Simulation summary

Q: What does DFT (r2SCAN) give for monoclinic Zr₂Ti₂C₃ [C2/m, monoclinic]?
A: The product of λ and the phonons' mean square energy in r2SCAN, with any correction for spin-orbit coupling is 650 meV² and the logarithmic mean energy of the phonons that couple in r2SCAN, with any correction for spin-orbit coupling is 39.0 meV.

Q: What does r²SCAN+U+rVV10 give for CuNbO3F [P-1]?
A: The shear modulus is 47 GPa and the Young's modulus is 121 GPa.

Task: estimate the DFT (r2SCAN) result for monoclinic CrFe₂As₆(0 1 1) [P2/m, monoclinic].
Answer: work function 4.72 eV

Q: What does DFT (r2SCAN) give for cubic RaRhP(2 0 1) [P2₁3, cubic]?
A: The surface energy is 0.84 J/m2.

Q: What does r²SCAN+rVV10 give for tetragonal Ca₂Ga₂SiO₆(OH)₂(3 1 2) [I4̄2m, tetragonal] (remark: perhaps lowered by a distortion)?
A: The surface energy is 1.42 J/m2.

Task: estimate the DFT (r2SCAN) result for orthorhombic Ba₂ZnSi₃ [Fmmm, orthorhombic].
Answer: width of the hyperbolic range of photon energy 0.00 eV, chroma C* 5, lightness L* 67, redness a* -5, yellowness b* -2 and least plasma energy over polarisations 1.60 eV

Task: estimate the DFT (r2SCAN) result for monoclinic Sc₅HfN₆ [C2/m, monoclinic].
Answer: density 5.93 g/cm³, energy above competing phases -12 meV/atom, cohesive energy 6.80 eV/atom and states at Fermi level 0.13 per eV per atom

Q: What does DFT (r2SCAN) give for orthorhombic Th₃Cu₄Si₄ [Immm, orthorhombic]?
A: The formation energy is -0.67 eV/atom.

Q: What does r²SCAN+U with the gap of HSE06, with independent particles give for LiCrSi₂O₆ pyroxene [C2/c, monoclinic]?
A: The film's extinction coefficient k at 193 nm is 0.17 and the film's refractive index n at 193 nm is 2.15.

Task: estimate the anisotropic Eliashberg theory in r²SCAN result for tetragonal Mo₃B₂ [P4/mbm, tetragonal].
Answer: superconducting temperature by anisotropic Eliashberg theory in r2SCAN, with any correction for spin-orbit coupling 6.8 K

Q: What does an optimally tuned hybrid with spin-orbit coupling give for orthorhombic Cd₃Hf₂O₇ [Cmc2₁, orthorhombic]?
A: The calculated band gap is 3.96 eV.

Q: What does DFT-PBEsol give for rhombohedral Tm₄BS₃ [R3̄m, rhombohedral] (remark: 4f moments left out; the magnetic order is undecided)?
A: The largest atomic moment is 0.20 μB, the magnetisation is 0.03 T, the size of the spin polarisation at Fermi level is 10 % and the lead of parallel spins over the best other order is 3 meV per magnetic atom.

Task: estimate the hybrid DFT (HSE06) result for Ba3NiO4 [Pbam].
Answer: calculated least direct gap 1.79 eV and calculated band gap with spin-orbit coupling 1.70 eV

Task: estimate the DFT (r2SCAN) result for cubic Y₄Mg₃Sn [Im3̄m, cubic].
Answer: bulk modulus 52 GPa

Q: What does r²SCAN+rVV10 give for orthorhombic Cu₂GeTe₃ [Imm2, orthorhombic]?
A: The volume is 26.4 Å³/atom.

Task: estimate the r²SCAN+rVV10 result for cubic ThNiSn [F4̄3m, cubic].
Answer: lattice thermal conductivity in its best direction at 300 K by the Boltzmann equation in r2SCAN 7.04 W/(m K)

Q: What does hybrid DFT (HSE06) give for orthorhombic La₂(CN₂)NCl [Cmmm, orthorhombic]?
A: The lattice thermal conductivity along a at 300 K by the Boltzmann equation in HSE06 is 1.78 W/(m K), the lattice thermal conductivity along b at 300 K by the Boltzmann equation in HSE06 is 2.08 W/(m K), the lattice thermal conductivity along c at 300 K by the Boltzmann equation in HSE06 is 4.67 W/(m K), the free path beyond which half of the heat is carried at 300 K by the Boltzmann equation in HSE06 is 8.6 nm, the mean lattice thermal conductivity with one isotope of each element at 300 K by the Boltzmann equation in HSE06 is 2.85 W/(m K) and the share of the heat-carrying phonons' scattering that is by four-phonon collisions at 300 K by the Boltzmann equation in HSE06 is 19.3 %.

Q: What does AMSET without the carriers' screening of phonons (r²SCAN's bands fitted to HSE06's, with spin-orbit coupling) give for Ga4Sb2S9 [P-3c1]?
A: The mobility of electrons at 300 K by AMSET is 32 cm²/(V s), the peak power factor with electrons at 300 K by AMSET is 3.0 μW/(cm K²), the Seebeck coefficient with 10¹⁹ electrons per cm³ at 300 K by AMSET is -227 μV/K, the peak figure of merit with electrons at 300 K for an assumed lattice is 0.08, the mobility of electrons at 300 K by AMSET along the second-best axis is 33 cm²/(V s) and the rate at which polar phonons scatter electrons in the pure crystal at 300 K is 72.4 per ps.

Q: What does r²SCAN+rVV10 give for orthorhombic TbScS₃ [Pnma, orthorhombic]?
A: The lattice thermal conductivity in its best direction at 300 K by the Boltzmann equation in r2SCAN is 2.60 W/(m K).

Q: What does phonons alone in PBEsol, at 300 K give for TcAl [P4/nmm]?
A: The mean free path of electrons at 300 K is 29.4 nm.

Task: estimate the DFT (r2SCAN) result for orthorhombic Sr₂Zn₃O₅ [Immm, orthorhombic].
Answer: formation energy -2.10 eV/atom

Q: What does hybrid DFT (HSE06) give for monoclinic Cu₂CdSnSe₂S₂ [C2, monoclinic]?
A: The net magnetic moment is 0.00 μB/atom.

Task: estimate the DFT (r2SCAN) result for monoclinic Zn₂SnSiN₄ [Pc, monoclinic].
Answer: formation energy -0.52 eV/atom

Q: What does DFT (r2SCAN) give for Ba3Zr2O7 [I4/mmm]?
A: The static dielectric constant is 38.1.